Compound & Symmetry & Functional & Volume-normalized absorption cross section of a small nanosphere in water (400–700 nm) [μm²/μm³] & Volume-normalized absorption cross section of a small nanosphere in water (700–1350 nm) [μm²/μm³] \\
\hline
NaCd$_6$F$_{12}$ & No. 148 & DFT (r2SCAN) & 1.4 & 34 \\
Sc$_2$Pd$_4$Sn$_3$ & No. 164 & DFT (r2SCAN) & 17 & 5.0 \\
Nd$_{12}$Re$_5$C$_{15}$ & No. 189 & DFT (r2SCAN) & 12 & 3.7 \\
SrCaPd & P21/c & DFT (r2SCAN) & 40 & 7.2 \\
Y$_4$Rh$_3$Pd & No. 123 & DFT (r2SCAN) & 24 & 6.1 \\
CoAuSn4 & P4/mmm & DFT (r2SCAN) & 10 & 4.1 \\
ErNiGe$_3$ & No. 65 & DFT (r2SCAN) & 14 & 4.2 \\
NbFe$_4$Si$_2$ & No. 136 & DFT (r2SCAN) & 13 & 4.6 \\
Sc$_3$Rh$_2$Ga$_3$Ge & No. 189 & DFT (r2SCAN) & 13 & 4.4 \\
ScMgIr$_2$Ga$_2$ & No. 164 & DFT (r2SCAN) & 15 & 4.6 \\
Ir$_3$Cu & No. 166 & DFT (r2SCAN) & 9.6 & 1.8 \\
CeNiSn & Pnma & DFT (r2SCAN) & 14 & 5.3 \\